Computed values

| compound | space group | case | functional | remark | work function [eV] |
|---|---|---|---|---|---|
| Ta-Mo compound TaMo6 | No. 166 | (10-11) surface, d_slab = 7.6 Å | LDA | - | 3.9 |
| Nb-Mo compound Nb5Mo | No. 123 | (110) surface, d_slab = 4.6 Å | HISS | - | 4.5 |
| strontium calcium zinc silicide SrCa2Zn2Si2 | No. 166 | (11-20) surface, d_slab = 8.3 Å | r2SCAN | - | 3.1 |
| Ti-Rh compound Ti2Rh | No. 139 | (110) surface, d_slab = 4.3 Å | HISS | - | 4.2 |
| La2Ni4P3 | I-4m2 | (100) surface, 7.9 Å film | HSE06 | - | 3.8 |
| palladium silver fluoride PdAg2F5 | No. 15 | (100) surface, d_slab = 10.0 Å | HSE06 | - | 5.9 |
| F1 La1 P1 Rh1 | No. 129 | (101) surface, d_slab = 10.7 Å | SG4 | - | 3.8 |
| V-Mo compound VMo2 | - | (010) surface slab, parent-cubic {110} orientation, thickness of about 11 Å, with replacement of the outermost vanadium by niobium | PBEsol | - | 4.6 |
| lanthanum antimonide La3Sb | No. 221 | (311) surface, d_slab = 8.9 Å | r²SCAN+SOC | - | 2.8 |
| Ba-Pd-Ga compound BaPd2Ga | No. 166 | (11-20) surface, d_slab = 4.4 Å | optPBE-vdW | - | 3.7 |
| Li8Pb3 | C2/m | (110) surface, 4.0 Å film | r2SCAN | - | 2.9 |
| Ti-V-Zn compound TiVZn4 | No. 123 | (110) surface, d_slab = 7.7 Å | WC | doubtful | 3.4 |
| Y3Zn2Al3 | Cmcm | (110) surface, 8.1 Å film | r2SCAN | - | 3.3 |
| SiP2 (silicon diphosphide) | - | Se_{P} center (site 2 of 4) in a sheet, 1 out of 32 | LDA | doubtful | 4.3 |
| La3In2 | Immm | (010) surface, 3.7 Å film | PBEsol | - | 3.9 |
| Ta-In compound Ta3In | No. 123 | (110) surface, d_slab = 9.6 Å | r2SCAN | - | 4.8 |